Simulation summary

Within one-shot HSE06 on r2SCAN+rVV10 orbitals and geometries, a free-standing (10-10) La₂O₃ slab (hexagonal, P-3m1) comprising 4 cation layers (2×1 slab supercell, top and bottom each binding 5 H₂O per 48 Å² cell, (hkl) in the 3.9 × 3.9 × 6.1 Å setting) (remark: the same calculation in r2SCAN+rVV10 missed its lab check) is found to have a surface energy (mean of both faces, relative to the crystal and free H2O at 0 K) of -0.90 J/m^2.
An O atom (bonded to 1 In and 2 Ga; 3.37 Å from the defect) at interstitial H (charge +1; as a hydroxyl; nearest metals In at 2.5 Å, Ga at 2.6 Å, Zn at 2.6 Å, In at 2.6 Å and In at 2.7 Å) in a-InGaZnO (In:Ga:Zn = 3:1:1) was studied in LAK on r2SCAN geometries (remark: such values missed their lab check; a learned potential made the glass), where its electric quadrupole coupling constant C_Q of the O-17 nucleus equals 4.58 MHz.
Within GGA-PBEsol, the band of the Al-Cl stretch of Cl bonded to Al and Mo (mixed with the motion of the slab's own bonds; the lower in wavenumber of 2 such; 2 modes per cell) at the reacting site after the step MoCl4* → MoCl3* + Cl* (earlier: MoCl5 dissociates at its bond to Cl) on clean Al(111) (1.1 nm² supercell) (remark: the product may have lower forms) is found to have a mean length of the bonds involved in the stretch of 2.254 Å.
An O vacancy with added H (charge -1; 1.6 Å into the amorphous SiO2 from the interface at the Si face (0001) of 4H-SiC; nearest its centre are Si at 0.6 Å, O at 1.5 Å and O at 1.5 Å) in a stack of nitrided SiO₂ film on the polar 4H-SiC surfaces was studied in PBEsol on HSE06 geometries (remark: atoms' shifts narrowly missed their lab check; one small model of the interface; a lower structure may be missing), where its change in initial-state Si 2p binding energy caused by the defect at one atom 0.6 Å from its centre equals -0.91 eV, its initial-state O 1s core-electron binding energy shift (ΔCEBE) induced by the defect on one atom lying 1.5 Å from its centre, the lower in value of 2 classes at that radius equals -0.59 eV, its defect-induced initial-state O 1s binding-energy shift for one atom 1.5 Å from the defect center (higher-valued of 2 site types at that distance) equals -0.48 eV, its change in initial-state N 1s binding energy caused by the defect at one atom 1.8 Å from its centre equals -0.48 eV, its change in initial-state Si 2p binding energy caused by the defect at one atom 2.8 Å from its centre equals -0.56 eV and its initial-state Si 2p core-electron binding energy shift (ΔCEBE) induced by the defect on one atom lying 3.0 Å from its centre, the lower in value of 2 classes at that radius equals -1.92 eV.
Fe_1 on Zn(0001) was studied in transition-state theory on RPBE with r2SCAN+rVV10's prefactor (remark: the same calculation in r2SCAN+rVV10 missed its lab check on barriers; only a scale, as the barrier is under 3 kT), where its adatom hop rate per path along the easy diffusion direction at 400 °C equals 2.1e+11 s⁻¹.
Within r²SCAN, a Ga atom (with a share of the trapped electrons; neighbours O at 1.88, 1.88 and 1.90 Å; nearest metal In at 2.68 Å; 1.61 Å from the defect) at an O vacancy holding one H (charge -1; as H on metal; the missing O was bonded to 1 In and 2 Ga; nearest metals Ga at 1.6 Å, In at 1.7 Å, Ga at 2.1 Å, In at 3.5 Å and In at 3.6 Å) in a-InGaZnO (In:Ga:Zn = 4:1:1) (remark: such values missed their lab check; a learned potential made the glass; it may ionize in a larger cell; metals trap two of the electrons, and in HSE06 such forms are almost never as stable as charge +1; the sign means little, as η is near 1) is found to have a nuclear quadrupole coupling constant C_Q of ⁷¹Ga of 11.1 MHz and a quadrupolar asymmetry parameter ηQ of 0.81.
Within DD-r2SCAN, W on Al's site in α-Al2O3 (space group R-3c) (net spin 3 μB at charge 0 and 2 μB at charge -1) (remark: a lower state was found; such values missed their lab check) is found to have a vertical transition energy for radiative electron capture, initial charge state 0 of 0.56 eV, an E_opt (vertical), electron photoionization to the conduction band from charge -1 of 3.25 eV, a photon energy of vertical emission on hole capture at charge -1, if radiative of 6.90 eV and a Franck-Condon photoionization energy for hole release from charge 0 of 9.59 eV.
the reaction Cu(dmap)2* + H* → Cu(dmap)* + Hdmap* on Al-terminated θ-CuAl2(001) precovered with 16.4 H per nm² (1.83 nm² cell, Hdmap: 1-dimethylamino-2-propanol, dmap: 1-dimethylamino-2-propoxide) was studied in optB88-vdW//rev-vdW-DF2 (remark: the same calculation in rev-vdW-DF2 missed its lab check on clean surfaces' barriers; the barrier may be far too high, as the path may not begin at the reactant's lowest pose; the surface itself rearranges; the layer rearranges into a higher form than its reference, and a lower one may exist; may include a further rebuilding of the surface; the clean surface was searched harder than the layer; the clean surface's cell may differ in width; the clean surface's value is doubtful), where its change in transition-state energy from the clean surface, with both energies relative to the gas equals 3.46 eV.
An Al atom occupying a Ge lattice site (Al_{Ge}) in Ge₄SeS₃ (space group P-1, triclinic) (ordered alloy phase, 2i site with 3 S in the first coordination shell, ⟨d⟩ = 2.44 Å, atoms exchanged with pure-element reservoirs) was studied in rev-vdW-DF2 with HSE06 band edges (remark: not checked against measurements), where its energy of defect formation with the Fermi level at the gap centre equals -0.33 eV and its thermodynamically stable charge state at EF = E_VBM + Eg/2 equals -1 e.
Within HSE, an Au atom occupying a Si lattice site (Au_{Si}) in 3C-silicon carbide (space group F-43m, cubic) (3C polytype, charge -1, spin 1, about C3v symmetry, nucleus: Si with 4 C at 1.82 to 1.90 Å, 3.06 Å from the atom with the most spin, mean of 3 alike) (remark: the ground state is unsure; the isotropic part lacks core polarization) is found to have a ²⁹Si HFC Axx (principal value of smallest magnitude) of -5.59 MHz, a median-magnitude eigenvalue of A(²⁹Si) of -5.68 MHz and a largest-magnitude principal component of A(²⁹Si) of -7.10 MHz.
Within r2SCAN ΔSCF on r2SCAN+rVV10 geometries, an N atom (bonded to 2 C and Zr, and to Si of the surface; one of 2 alike) of intact adsorbed ZrCp(NMe2)3 on clean NiSi(010) (Pnma setting, b the shortest axis) (adsorbed at an areal density of 0.44/nm²) (remark: not checked against measurements; the thin slab distorts; the surface is metastable, as it has a lower form; partly dissociated, with a bond stretched by over 18%) is found to have a core-level N 1s binding-energy shift (relative to N bonded to 2 C and Zr in gaseous ZrCp(NMe2)3, a mean over 3 such atoms, after adding the adsorbate-free surface's work function) of 0.86 eV, an initial-state part of the N 1s shift (relative to N bonded to 2 C and Zr in gaseous ZrCp(NMe2)3, a mean over 3 such atoms, after adding the adsorbate-free surface's work function) of 2.85 eV and a final-state (screening) part of the N 1s shift (relative to N bonded to 2 C and Zr in gaseous ZrCp(NMe2)3, a mean over 3 such atoms, after adding the adsorbate-free surface's work function) of -1.99 eV.
an O vacancy near the interface of amorphous ZrO2 on amorphous Al2O3 (5.4 Å into the amorphous ZrO2 from interface 1, total charge 0, reaction: the O vacancy + H2 → 2 H on its cations) was studied in r²SCAN (remark: one path at one site in one model; the H2 is bound to the site; a doubtful saddle; no saddle lies above both ends; more than one step, with one saddle converged; not checked against measurements), where its ETS − E(site⁰) − E(H₂, gas) equals 0.07 eV.
Within HSE06-D3(BJ)//r2SCAN+rVV10 with a CCSD(T) cluster correction, the reaction O-InMe2* + H → O-InMe* + CH4 (ligand's removal by a hydrogen atom; following O-H* + InMe3 → O-InMe2* + CH4; the grafted In is bonded to one O and one OH of the surface) on α-cristobalite SiO₂(101) with a single-silanol surface concentration of 4.9 × 10¹⁴ cm⁻² (1.63 nm² surface cell) (remark: not checked against measurements; a lower path may exist; an electron probably moves, or a bond changes, on adsorption; the surface has already gained unpaired spins) is found to have an activation energy, taken as the largest minimum-to-saddle rise of 0.22 eV.
Within LDA, the tetragonal polymorph of ZrO₂ (P42/nmc) with 3.12% of its cation sites taken by Si and 3.12% by Sn (zero pressure, one Zr₃₀SiSnO₆₄ SQS) (remark: not checked against measurements) is found to have a pseudocubic lattice parameter, shortest axis of 5.025 Å, an intermediate pseudo-cubic cell parameter of 5.035 Å and a longest cell edge in the pseudocubic setting of 5.101 Å.
Within r²SCAN, a native Ga interstitial (Gaᵢ) in zinc blende gallium phosphide (space group F-43m, cubic) (N↑ − N↓ equivalent to 1 μB at q = +2 and 0 μB at q = +1, higher-lying local minimum at q = +1) (remark: such barriers missed their lab check, and real ones can be far lower) is found to have a hole capture barrier Eb (classical, CCD, initial charge state q = +1) of 0.13 eV and a nonradiative hole capture barrier in the Marcus approximation, charge state +1 before capture of 0.14 eV.
NH2 adsorbed on bare amorphous HfO2 (coverage 0.84 per nm², intact) was studied in RPBE-D3//r2SCAN+rVV10 (remark: not checked against measurements; one small patch, and a learned potential made the glass), where its E_ads (negative for stable adsorption) equals -1.60 eV.
Within GGA-PBEsol, Sc migration by the vacancy mechanism in wurtzite ZnO (space group P63mc) (path: the lowest for long-range travel within one plane, on Zn's site, paired with a vacancy of Zn, charge -1) (remark: a rival form or path lies close; not checked against measurements) is found to have a minimum eigenvalue of ΔPij = Pij(saddle) − ⟨Pij(ground state)⟩, averaged over orientations, P being the elastic dipole tensor (positive for expansion) of -1.6 eV, an intermediate principal value of the saddle-point elastic dipole tensor relative to the orientation-averaged ground state (positive = expansive) of 1.2 eV and a largest principal value of the saddle-point elastic dipole tensor relative to the orientationally averaged ground-state dipole tensor (positive for lattice expansion) of 5.7 eV.
magnesium and tungsten co-doped ZrO₂, monoclinic P21/c polymorph, 6.25% and 6.25% of cation sites respectively (zero pressure, one Zr₂₈Mg₂W₂O₆₄ SQS) was studied in LDA (remark: not checked against measurements), where its ΔE relative to the polar Pca2_1 phase equals -34.0 meV per formula unit.
An Al atom occupying a Ga lattice site adjacent to an Al atom occupying a Ga lattice site (Al_{Ga}–Al_{Ga}) in β-gallium oxide (space group C2/m, monoclinic) (charge 0, on the Ga site with 6 O at 1.94 to 2.08 Å, atom: Al with 6 O at 1.88 to 2.01 Å, part of the defect) was studied in r2SCAN ΔSCF (remark: such values missed their lab check, which had only other elements), where its Al 2p core-level binding energy shift relative to substitutional Al on the Ga site in charge state 0 equals 0.02 eV, its initial-state component of the Al 2p XPS chemical shift, referenced to aluminum substituting for gallium in the 0 charge state equals 0.02 eV and its final-state screening term in ΔEB(Al 2p) relative to Al_Ga(q = 0) equals 0.00 eV.
The reaction C2H4(g) → C2H4* (addition to dangling bonds; one C atom bonds to each site) at two top atoms that face each other across a trough (bare Si and bare Si) on H-covered Si(110) surface, apart from the reacting sites (surface cell area 1.25 nm²) was studied in transition-state theory on rev-vdW-DF2//r2SCAN+rVV10 (remark: r2SCAN+rVV10 missed its lab check on barriers; the saddle may be that of another motion), where its log10 of the reaction rate per free site in s⁻¹ from the gas at 1 Torr and 400 °C equals 3.3, its log10 of the reaction rate per free site in s⁻¹ from the gas at 1 Torr and 600 °C equals 3.1, its log10 of the reaction rate per free site in s⁻¹ from the gas at 1 Torr and 800 °C equals 3.0, its log10 of the reaction rate per free site in s⁻¹ from the gas at 1 Torr and 1000 °C equals 3.0, its log10 of the rate constant in s⁻¹ from the adsorbed state at 400 °C equals 9.5 and its log10 of the rate constant in s⁻¹ from the adsorbed state at 600 °C equals 10.1.
Within LAK on r2SCAN geometries, bulk BP (F-43m) in which Si substitutes for 3.12% of the B (N_Si = 1.3×10²¹ cm⁻³) (periodic dopants in the neutral charge state, lattice vectors of the r2SCAN-relaxed undoped host, spin-orbit effects omitted) (remark: the same calculation in HSE06 missed its lab check) is found to have a calculated ΔEg on doping (host-like band edges) of -0.078 eV.
Within transition-state theory with Eckart tunneling on r2SCAN-D4//ωB97X-D3(BJ), the gas-phase abstraction Rh(EtCp)(chd) + OH → Rh(cyclo[C(CHCH3)CHCHCHCH])(chd) + H2O (chd: 1,3-cyclohexadiene) (remark: not checked against measurements; a lower saddle may exist; overstated, as the saddle lies below the reactants) is found to have a log10 k_HPL at 100 °C (k in cm³/molecule/s) of -9.3, a log10 k_HPL at 200 °C (k in cm³/molecule/s) of -9.7, a log10 k_HPL at 300 °C (k in cm³/molecule/s) of -10.1 and a log10 k_HPL at 400 °C (k in cm³/molecule/s) of -10.4.
Within r²SCAN, Zr on Al's site next to a vacancy of Al in wurtzite AlN (space group P63mc) (charge -2, atom: N with 3 Al at 1.78 to 1.80 Å, 2.1 Å from the defect) is found to have a net Bader charge on N in the ground state of -2.32 e and a Δq_Bader(N) relative to the pristine bulk of 0.08 e.
Within r²SCAN, C on S's site next to C on S's site in 2H-WS2 (space group P63/mmc) (2H polytype, at the measured lattice, charge -1, D3h symmetry, local vibrational mode: the 3rd highest of 5, shared by the defect's C and C) is found to have a fractional contribution to the mode's kinetic energy from the defect's other carbon atom of 0.48, a fraction of the mode's kinetic energy on one of the two C atoms of the defect of 0.48 and a polar angle θ of the displacement relative to c (other C of the two in the defect) of 2 deg.
Within optB86b-vdW, the HfS₂/MgCl₂ heterostructure (HfS₂ bottom, MgCl₂ top), layers parallel, midway between AbC AbC and AbC BcA stacking (sites labeled bottom to top, uppercase for anions and lowercase for cations, strained to the same lattice parameter) (remark: not checked against measurements) is found to have a bilayer energy minus that of the AbC AbC stacking sequence of 14.95 meV per unit cell, a distance from the top atomic plane of the lower layer to the bottom atomic plane of the upper layer of 3.177 Å and a potential step (top vacuum minus bottom vacuum) of 88.4 mV.
MgZnO2 (Pmc21) with Ga on 6.25% of the Zn sites (1.3×10²¹ cm⁻³) (ordered alloy, periodic array of neutral dopants, at the undoped r2SCAN lattice, no spin-orbit coupling) was studied in r²SCAN (remark: the same calculation in HSE06 missed its lab check), where its a-axis optical mass m*_opt (undoped host, rigid bands, same electron concentration) equals 0.496 mₑ, its electron optical effective mass along b from the rigid bands of the pristine host at equal carrier density equals 0.516 mₑ and its optical effective mass along the c axis (undoped host, rigid bands, same electron concentration) equals 0.505 mₑ.
Within rev-vdW-DF2//r2SCAN+rVV10, the reaction O(g) → O(surface) on (100) surface of Si₀.₅Ge₀.₅, reconstructed p(2×2) with buckled dimers and initially bare, after adsorbing 9.8 O per square nanometre (surface unit cell of 1.23 nm²) (remark: r2SCAN+rVV10 missed its lab check on metals; a rebuilt layer, which a real surface needn't reach; one random arrangement of the alloy) is found to have a ΔEr averaged over coverage from 0 to this value of -7.09 eV.
Within r²SCAN, Y2O3 (space group Ia-3) (bixbyite-type structure, in tension along [100], other stresses relaxed) (remark: past the first instability in r2SCAN) is found to have a transverse strain perpendicular to the loading direction and to [010] at 20% tensile strain of -3.9 %, a transverse strain perpendicular to the loading direction and to [010] at 20.6% tensile strain of -2.9 %, a transverse strain perpendicular to the loading direction and to [010] at 21.2% tensile strain of -2.3 %, a transverse strain perpendicular to the loading direction and to [010] at 22.5% tensile strain of -0.2 %, a transverse strain perpendicular to the loading direction and to [010] at 23.1% tensile strain of 0.6 % and a transverse strain perpendicular to the loading direction and to [010] at 23.8% tensile strain of 1.4 %.
An Al atom (bonded to 3 N at 1.85 to 1.88 Å; 2.0 Å from the defect's centre; 3.4 Å into the Al0.25Ga0.75N from the interface at the Ga face (0001) of Al0.25Ga0.75N) at an N vacancy (charge +1; 4.0 Å into the Al0.25Ga0.75N from the interface at the Ga face (0001) of Al0.25Ga0.75N) in a stack of Al₂O₃ layer on the (0001) surface of Al₀.₂₅Ga₀.₇₅N was studied in PBEsol ΔSCF on HSE06 geometries (remark: atoms' shifts narrowly missed their lab check; one small model of the interface; the glass has partly ordered; the frozen core made Al's shifts 12% off in test molecules), where its Al 2p core-level shift relative to the same atom in the defect-free structure equals 0.68 eV, its initial-state contribution to the Al 2p core-level shift relative to the same atom without the defect equals 1.05 eV and its final-state (screening) contribution to the Al 2p binding energy shift relative to the same atom in the defect-free structure equals -0.37 eV.
the tetragonal polymorph of HfO₂ (P42/nmc) with 6.25% of its cation sites taken by Sr and 6.25% by W (zero pressure, one Hf₂₈Sr₂W₂O₆₄ SQS) was studied in r²SCAN (remark: the same calculation in r2SCAN+rVV10 missed its lab check; the tetragonal cell is distorted, and is tetragonal only on average), where its mean static k value at fixed strain equals 28.6, its lowest principal low-frequency permittivity at constant strain, electronic plus ionic equals 24.8, its middle eigenvalue of the static dielectric tensor at fixed strain equals 28.5 and its highest principal static relative permittivity at constant strain equals 32.6.
Within HSE06 on r2SCAN geometries, an O atom (bonded to 4 Zn; 3.02 Å from the defect) at an O vacancy holding one H (charge +1; as H on metal; the missing O was bonded to 1 In, 1 Ga and 2 Zn; nearest metals Zn at 1.8 Å, Zn at 1.9 Å, In at 2.2 Å, Ga at 2.3 Å and Zn at 3.4 Å) in a-InGaZnO (In:Ga:Zn = 2:1:3) (remark: such values missed their lab check; a learned potential made the glass) is found to have an electric quadrupole coupling constant C_Q of the O-17 nucleus of -2.43 MHz.
An O atom (bonded to 1 Ga and 2 Zn at 1.84 to 1.92 Å) in amorphous Ga-Zn-O with Ga:Zn = 1:1 (defect-free, melt-quenched sample 6) was studied in r²SCAN (remark: such values missed their lab check; a learned potential made the glass), where its electric quadrupole coupling constant C_Q of the O-17 nucleus equals 5.03 MHz and its quadrupolar asymmetry parameter ηQ equals 0.54.